r²SCAN+U gives the (112) surface of GaIrV2O8 (C2/m) (on: cation) an energy change upon H₂O adsorption on a metal or metalloid ion of -1.45 eV, an energy change upon NH₃ adsorption on a metal or metalloid ion of -2.39 eV and a cation-site adsorption energy of H₂O relative to that of NH₃ of 0.94 eV.
DFT-r2SCAN predicts that a (010)-oriented Li₂CaMo₆Se₈ surface (P1) has a surface formation energy of 0.37 J m⁻².
r²SCAN+rVV10, against HSE06's band edges gives interstitial H in Al2SbAs (P3m1) a donor transition level below the conduction band minimum of 0.75 eV, an E_A − E_V of 0.27 eV, a trap depth of the deepest defect level, relative to the nearest band edge of 0.27 eV and a formation energy of H_i⁺ at the VBM of 1.65 eV.
DFT (LDA) gives Sc₂Hf₅TiN₈ (P4/mmm) an E_form of -2.19 eV/atom.
DFT-r2SCAN predicts that CaLa3Co4Al8 (Cmcm) has a modulus of rigidity (G) of 44 GPa and a Young modulus of 110 GPa.
r²SCAN+rVV10 gives Tl₃TaTe₄ (Pnma) an atomic volume of 36.9 Å³ per atom.
DFT-r2SCAN predicts that hexagonal dysprosium oxide has a volumetric mass density of 9.21 g/cm3 and a formation energy with respect to competing phases of 44 meV/atom. Experiment gives Dy2O3 (Ia-3) a density of 8.1 g/cm³ (X-ray density).
DFT-PBEsol predicts that BaCu2CdO4 (I-42m) has a modulus of rigidity (G) of 45 GPa and a Young modulus of 121 GPa.
DFT-HSE06 gives barium metaniobate (Fddd) an E_form of -2.93 eV/atom.
r²SCAN+U+rVV10 predicts that Ni₇PtGa₁₆S₃₂ (C2/m) has a magnetic moment per atom of 0.00 Bohr magnetons per atom.
DFT-r2SCAN gives MgIn₂SiAs₄ (I4̄2m) a calculated electronic band gap of 1.14 eV.
HSEsol gives Mg₅Be₁₁Ga₂Te₁₈ (P1) a calculated electronic band gap of 0.69 eV.
r²SCAN, against HSE06's band edges predicts that P at the S position in Cu₄TiS₄ (I4̄2m) has an E_A − E_V of 0.36 eV, a trap depth of the deepest defect level, relative to the nearest band edge of 0.36 eV, an E_peak of the acceptor emission of 1.98 eV and a defect capture barrier E_b (classical) of 17.34 eV.
DFT-r2SCAN gives Y₂AuAlO₅ (P6̄m2) an incompressibility of 154 GPa.
DFT-r2SCAN predicts that Hf₄NbC₄N (I4/m) has a magnetic moment per atom of 0.00 Bohr magnetons per atom.
DFT-r2SCAN gives the (101) surface of Zr2Ge (I4/mcm) a surface formation energy of 1.96 J m⁻².
r²SCAN+U+rVV10 gives CaNi₃O₇ (R3̄) an incompressibility of 116 GPa.
DFT-r2SCAN predicts that Ca₅O(PO₄)₃ (P6₃/m) has a magnetic moment per atom of 0.00 Bohr magnetons per atom.
DFT-r2SCAN predicts that a (101̄0)-oriented LiNi₅Sn₃ surface (P6₃/mcm) (non-spin-polarized) has a surface formation energy of 0.98 J m⁻².
DFT-r2SCAN predicts that a dilute Sb solute in Ni16Ge15Sb (Pm) has a dissolution energy of the dopant of 0.40 eV, a dopant ΔH_sol at saturation of 0.61 eV, a dopant relaxation volume of 7.6 Å^3 and a solute-vacancy binding energy of 0.47 eV.
DFT-r2SCAN predicts that Sc₄CoRu₃ (I4/mmm) has an atomic volume of 16.2 Å³ per atom.
DFT-r2SCAN predicts that TaCu₃Po₄ (P4̄3m) has a modulus of rigidity (G) of 20 GPa and a Young modulus of 49 GPa.
r²SCAN+rVV10 predicts that Bi₂Sc₂In₂S₉ (P2₁/m) has a volumetric mass density of 4.91 g/cm3, a formation energy with respect to competing phases of 20 meV/atom and a cohesive energy (E_coh) of 4.23 eV/atom.
DFT-r2SCAN gives KLuO2 (R-3m) a volumetric mass density of 6.72 g/cm3, a formation energy with respect to competing phases of -166 meV/atom and a cohesive energy (E_coh) of 5.73 eV/atom.
r²SCAN+rVV10 predicts that Ag₂CuSbSe₄ (I4̄2m) has an atomic volume of 25.3 Å³ per atom.
r²SCAN+D4 gives Y₂GeTe₄ (R3̄m) an atomic volume of 32.7 Å³ per atom.
r²SCAN+rVV10 gives Sc6S7 (P-3) a modulus of rigidity (G) of 43 GPa and a Young modulus of 109 GPa.
DFT-r2SCAN predicts that a (001)-oriented ScHf₂Ge₄VSe₁₂ surface (Pm) has a r2SCAN E_ads(H₂O, molecular) of -0.25 eV.
r²SCAN+U gives MnFeRhSb2(PO4)6 (R3) an E_form of -2.13 eV/atom.
DFT-r2SCAN gives LaFeOsSi₂ (I4̄m2) a volumetric mass density of 8.42 g/cm3, a formation energy with respect to competing phases of 35 meV/atom, a cohesive energy (E_coh) of 5.82 eV/atom and an electronic DOS g(E_F) of 0.50 per eV per atom.
DFT-HSE06 predicts that CaMgAl₄C₄ (P3̄m1) has a calculated electronic band gap of 1.66 eV.
DFT-r2SCAN gives a (202̄1)-oriented Ni₃ZnGa₂ surface (P6/mmm) (non-spin-polarized) a surface formation energy of 1.62 J m⁻².